First-principles data

We ran DFT-r2SCAN on HgY$_2$O$_2$ (I4/mmm) and found that its average volume per atom is 18 Å3/atom.

We ran r2SCAN+rVV10 on Al$_2$PbS$_4$ (I422) and found that its magnetization M is 0.0 μ_B/atom.

We ran r2SCAN+rVV10 on AlGe$_2$HTe (P3m1) and found that its m*$_{DOS}$,e is 0.13 m_e, its lightest principal electron mass is 0.06 m_e, its effective electron mass m$_n$* in the direction of largest mass is 0.69 m_e, its interband spacing to the next-higher band at the electron band edge is 1.39 eV, its density of states effective mass of holes m$_{dh}$ is 1.86 m_e and its effective hole mass m$_h$* along the direction of smallest mass is 0.31 m_e.

When AlSr$_4$Ge$_3$ (Pmm2) is calculated with DFT-r2SCAN, the mass density is 4.14 g/cm^3, the energy above the lowest-energy combination of other phases is 25 meV per atom, the cohesive energy (E$_{coh}$) is 3.43 eV atom⁻¹ and the total DOS at the Fermi energy is 0.26 per eV per atom.